Simulation summary

Within rVV10, a free-standing 2D crystal of monoclinic TaHf$_{2}$S$_{5}$Te (Cm) (2 monolayers) is found to have an energy of cleavage of 0.40 J/m2. rhombohedral AuY$_{15}$O$_{24}$ (R$\bar{3}$) was studied in PBE0, where its calculated largest energy gap near the Fermi level equals 3.027 eV, its calculated E$_{gap}$ (HOMO-LUMO) equals 3.027 eV and its max. atomic spin moment m$_{s}$ equals 0.926 Bohr magnetons. The (100) surface of UFeAs2 (P4/nmm) (3.9 Å film) was studied in r2SCAN (remark: doubtful), where its net magnetic moment μ equals 0.23 μ_B/atom. Within HSE06, the neutral $\mathrm{V_{Ce}}$ defect in hexagonal Co$_{3}$CeB$_{2}$ (P6/mmm) (36-atom cell, chemical potentials of the pure elements) (remark: doubtful: it includes the strain energy of another functional's geometry) is found to have an E$_{f}$ of 3.55 eV. Within LDA, Si substituting for Ga in Cu2GaAlO4 (P-3m1) (1 in 4) (remark: doubtful: it includes the strain energy of another functional's geometry) is found to have an energy of substitution of -0.40 eV. Within HSE06, the neutral $\mathrm{V_{In}}$ defect (site 1 of 2) in orthorhombic AlIn$_{2}$Sc$_{3}$N$_{6}$ (Pmm2) (supercell of 48 atoms) (remark: doubtful: the moment doesn't fit the electron count, so bands are partly filled on this k-mesh) is found to have a calculated largest energy gap near the Fermi level of 2.000 eV, a calculated E$_{gap}$ (HOMO-LUMO) of 0.000 eV, a total spin magnetic moment of the cell of 2 Bohr magnetons and a max. atomic spin moment m$_{s}$ of 0.261 Bohr magnetons. Within optB88-vdW, the $\mathrm{Na_{Cs}}$ defect in tetragonal WCs$_{2}$ClBr$_{5}$ (I4mm) (1 out of 8) is found to have an electronic density of states near the Fermi level (within about 0.4 eV) of 0.842 states/eV per atom. tetragonal Na$_{2}$K$_{2}$OBr$_{2}$ (I4/mmm) was studied in WC, where its heat of formation equals -1.45 eV/atom. The $\mathrm{Pb_{In}}$ defect in cubic InZnLaCa (F$\bar{4}$3m) (1 out of 8) was studied in r2SCAN, where its electronic density of states near the Fermi level (within about 0.4 eV) equals 0.549 states/eV per atom. The neutral $\mathrm{In_{Bi}}$ defect in orthorhombic BiInMg (Pnma) (24-atom cell, chemical potentials of the pure elements) was studied in HSE06 (remark: doubtful: it includes the strain energy of another functional's geometry), where its E$_{f}$ equals 0.67 eV. the (100) orthorhombic Sn$_{2}$Pb$_{3}$SeTe$_{4}$ surface (Imm2) (8.9 Å slab) was studied in TM, where its electron affinity χ equals 3.86 eV. Within r2SCAN, tetragonal TaTiGe (I4/mmm) is found to have a lattice parameter along the a axis of 3.793 Å and a lattice parameter c of 14.20 Å.